{"compound": "the reaction Hhfac* → hfac* + H* on Ir(100)", "system": "Hhfac: hexafluoroacetylacetone (enol), hfac: hexafluoroacetylacetonate", "method": "r²SCAN+rVV10//rev-vdW-DF2", "remark": "not checked against measurements", "reaction energy at infinite separation of the adsorbed species [eV]": -0.20}
{"compound": "the reaction CH2CHCH* → CHCHCH* + H* on Rh(100)", "method": "rev-vdW-DF2", "remark": "not checked against measurements", "reaction energy at infinite separation of the adsorbed species [eV]": -0.24}
{"compound": "the reaction Cu(CH3)* + H* → Cu* + CH4* on Al/Cu-terminated θ-CuAl2(101)", "method": "rev-vdW-DF2", "remark": "this method puts whole depositions too far uphill", "reaction energy at infinite separation of the adsorbed species [eV]": -0.40}
{"compound": "CoH(PF3)2(ads) → CoH(PF3)(ads) + PF3(ads) on mixed-terminated (Co/Si) CoSi2(110)", "method": "r²SCAN+rVV10//rev-vdW-DF2", "remark": "this method puts whole depositions too far uphill", "reaction energy at infinite separation of the adsorbed species [eV]": -0.99}
{"compound": "α-cristobalite SiO2(101) surface with 4.9 single silanol groups/nm²", "system": "reaction O-Zr(NEtMe)3* → O-ZrH(NEtMe)2* + MeN=CHMe (β-hydride elimination; following O-H* + Zr(NEtMe)4 → O-Zr(NEtMe)3* + HNEtMe; the grafted Zr is bonded to one O and one OH of the surface), 1.63 nm² cell", "method": "RPBE//r²SCAN+rVV10", "remark": "not checked against measurements", "ΔE_rxn (to separated products) [eV]": 1.25, "best-site reaction energy to the separated products [eV]": 0.95, "surface reaction energy before desorption of the gaseous product [eV]": 0.99, "ΔE_des (gaseous product) [eV]": 0.27}
{"compound": "dissociation of adsorbed HCHO into adsorbed HCO and H on Mo(110) at an EtCp precoverage of 2.3 nm⁻²", "system": "1.75 nm² cell", "method": "r²SCAN+rVV10//rev-vdW-DF2", "remark": "not checked against measurements", "reaction energy at infinite separation of the adsorbed species [eV]": -0.36}